DFT results

[HSE06 hybrid DFT] non-crystalline TeO₂, H dopant on an O site, averaged over sites (remark: this method missed its lab check; a learned potential made the glass): vertical defect level above Ev, charge state 0 to +1 = 0.42 eV, unrelaxed charge transition level, energy below E_CBM, 0 → +1 in the 0 geometry = 3.49 eV, vertical defect level above Ev, charge state 0 to -1 = 3.11 eV, unrelaxed charge transition level, energy below E_CBM, 0 → -1 in the 0 geometry = 0.81 eV, vertical defect level above Ev, charge state -1 to 0 = 0.83 eV, unrelaxed charge transition level, energy below E_CBM, -1 → 0 in the -1 geometry = 3.10 eV
[r2SCAN+rVV10] non-crystalline niobium silicon oxide (Nb₀.₅₈Si₀.₄₂O₂.₂₉) (remark: a learned potential made the glass; the cells have voids): harmonic heat capacity at 100 K = 0.218 kJ/(kg K), harmonic heat capacity at 150 K = 0.330 kJ/(kg K), harmonic heat capacity at 200 K = 0.419 kJ/(kg K), harmonic heat capacity at 250 K = 0.489 kJ/(kg K), harmonic heat capacity at room temperature = 0.545 kJ/(kg K), harmonic heat capacity at 400 K = 0.623 kJ/(kg K)
[r2SCAN+rVV10] non-crystalline (Ti₀.₈₈Hf₀.₁₂)O₂ (remark: a learned potential made the glass): average Hf Born effective charge Z* = 5.58 e, average O Born effective charge Z* = -2.68 e, average Ti Born effective charge Z* = 5.32 e
[r2SCAN+rVV10] non-crystalline hafnium lanthanum silicon aluminum oxide (Hf₀.₅₈La₀.₂₃Si₀.₁₄Al₀.₀₅O₁.₈₆) (remark: a learned potential made the glass; this method failed its lab check; its conductivities tend to be low): harmonic Allen-Feldman heat conductivity at room temperature = 0.716 W/(m·K), thermal diffusivity at room temperature = 0.311 mm²/s
[r2SCAN+rVV10] non-crystalline Se-Te-Sb (38 at.% Te and 23 at.% Sb, balance Se) (remark: a learned potential made the glass; this method failed its lab check; its conductivities tend to be low): thermal conductivity (Allen-Feldman, 100 K) = 0.140 W/(m·K), thermal conductivity (Allen-Feldman, 150 K) = 0.146 W/(m·K), thermal conductivity (Allen-Feldman, 200 K) = 0.148 W/(m·K), thermal conductivity (Allen-Feldman, 250 K) = 0.149 W/(m·K), thermal conductivity (Allen-Feldman, 400 K) = 0.151 W/(m·K), thermal conductivity (Allen-Feldman, 500 K) = 0.151 W/(m·K)
[HSE06 hybrid DFT] non-crystalline Al₂O₃, O vacancy, averaged over sites, EF = E_VBM, relative to O₂ molecules (remark: this method failed its lab check; a learned potential made the glass): E_form for charge state +2 = -1.95 eV, E_form for charge state +1 = 2.52 eV, E_form for charge state 0 = 5.91 eV, E_form for charge state -1 = 11.62 eV, E_form for charge state -2 = 16.66 eV
[r2SCAN+rVV10] amorphous Ge32Te68 (remark: a learned potential made the glass): harmonic heat capacity at 100 K = 0.181 kJ/(kg K), harmonic heat capacity at 150 K = 0.203 kJ/(kg K), harmonic heat capacity at 200 K = 0.213 kJ/(kg K), harmonic heat capacity at 250 K = 0.217 kJ/(kg K), harmonic heat capacity at room temperature = 0.220 kJ/(kg K), harmonic heat capacity at 400 K = 0.223 kJ/(kg K)
[r2SCAN meta-GGA] a-Co-Ni-Fe-B (26 at.% Ni, 23 at.% Fe and 20 at.% B, balance Co) (remark: a learned potential made the glass): harmonic heat capacity at 500 K = 0.486 kJ/(kg K), harmonic heat capacity at 600 K = 0.494 kJ/(kg K)
[r2SCAN+rVV10] amorphous Zr67Si33 oxynitride with 22% N (remark: a learned potential made the glass): density = 4.60 g cm⁻³
[r2SCAN+rVV10] amorphous Zr59Si41 oxide (remark: a learned potential made the glass): k_min(300 K) in the Cahill-Pohl model = 1.0 W/(m·K), Cahill-Pohl minimum thermal conductivity at high temperature = 1.2 W/(m·K), longitudinal acoustic (LA) sound velocity vLA = 5.50 km/s, transverse sound speed cT = 3.08 km/s
[HSE06 hybrid DFT] non-crystalline aluminum silicon oxide (Al₀.₅₄Si₀.₄₆O₁.₇₃) (remark: a learned potential made the glass): calculated energy gap including band tails = 5.615 eV
[r2SCAN with HSE06's shift] non-crystalline ZTO (Sn:Zn = 68:32) (remark: a learned potential made the glass): calculated E_Tauc = 2.157 eV, refractive index n at λ = 633 nm = 2.068
[r2SCAN+rVV10] non-crystalline Se-Ge-In (22 at.% Ge and 13 at.% In, balance Se) (remark: a learned potential made the glass; this method failed its lab check; its conductivities tend to be low): thermal conductivity (Allen-Feldman, 600 K) = 0.166 W/(m·K)
[r2SCAN+rVV10] amorphous Sb57S43 (remark: a learned potential made the glass): density = 4.78 g cm⁻³
[r2SCAN+rVV10] amorphous Zr61Nb39 oxide (remark: a learned potential made the glass): density = 5.20 g cm⁻³
[r2SCAN+rVV10] non-crystalline tantalum yttrium oxide (Ta₀.₇₁Y₀.₂₉O₂.₂₁) (remark: a learned potential made the glass; this method failed its lab check; its conductivities tend to be low): thermal conductivity (Allen-Feldman, 600 K) = 0.828 W/(m·K)
[r2SCAN+rVV10] non-crystalline Si₀.₂₂₄C₀.₆₄₅N₀.₁₃₂:H (24 at.% H, 1.893 g/cm3) (remark: a learned potential made the glass; this method failed its lab check; its conductivities tend to be low): thermal conductivity (Allen-Feldman, 600 K) = 1.02 W/(m·K)
[r2SCAN+rVV10] amorphous Si68Mg32 oxynitride with 40% N (remark: a learned potential made the glass; this method failed its lab check; its conductivities tend to be low): thermal conductivity (Allen-Feldman, 100 K) = 0.491 W/(m·K), thermal conductivity (Allen-Feldman, 150 K) = 0.746 W/(m·K), thermal conductivity (Allen-Feldman, 200 K) = 0.929 W/(m·K), thermal conductivity (Allen-Feldman, 250 K) = 1.06 W/(m·K), thermal conductivity (Allen-Feldman, 400 K) = 1.28 W/(m·K), thermal conductivity (Allen-Feldman, 500 K) = 1.36 W/(m·K)
[r2SCAN meta-GGA] a-W-B-Co (37 at.% B and 5 at.% Co, balance W) (remark: a learned potential made the glass): harmonic heat capacity at 100 K = 0.100 kJ/(kg K), harmonic heat capacity at 150 K = 0.131 kJ/(kg K), harmonic heat capacity at 200 K = 0.152 kJ/(kg K), harmonic heat capacity at 250 K = 0.168 kJ/(kg K), harmonic heat capacity at room temperature = 0.179 kJ/(kg K), harmonic heat capacity at 400 K = 0.193 kJ/(kg K)
[r2SCAN+rVV10] amorphous Si90Zr10 oxynitride with 42% N (remark: a learned potential made the glass): average N Born effective charge Z* = -2.27 e, average O Born effective charge Z* = -1.91 e, average Si Born effective charge Z* = 3.29 e, average Zr Born effective charge Z* = 4.40 e
[r2SCAN+rVV10] amorphous Si62Al22Ca16 oxide (remark: a learned potential made the glass; this method failed its lab check; its conductivities tend to be low): harmonic Allen-Feldman heat conductivity at room temperature = 0.925 W/(m·K), thermal diffusivity at room temperature = 0.481 mm²/s
[r2SCAN+rVV10] non-crystalline Se-Ga-Ge-Te (30 at.% Ga, 25 at.% Ge and 12 at.% Te, balance Se) (remark: a learned potential made the glass): density = 5.07 g cm⁻³
[r2SCAN+rVV10] non-crystalline Hf-Al-Zr-O (cation ratio Hf:Al:Zr = 76:12:12) (remark: a learned potential made the glass; this method failed its lab check; its conductivities tend to be low): harmonic Allen-Feldman heat conductivity at room temperature = 0.879 W/(m·K), thermal diffusivity at room temperature = 0.340 mm²/s
[r2SCAN+rVV10] non-crystalline hafnium silicon niobium oxide (Hf₀.₅Si₀.₄Nb₀.₁O₂.₀₅) (remark: a learned potential made the glass): average Hf Born effective charge Z* = 4.79 e, average Nb Born effective charge Z* = 5.50 e, average O Born effective charge Z* = -2.14 e, average Si Born effective charge Z* = 3.58 e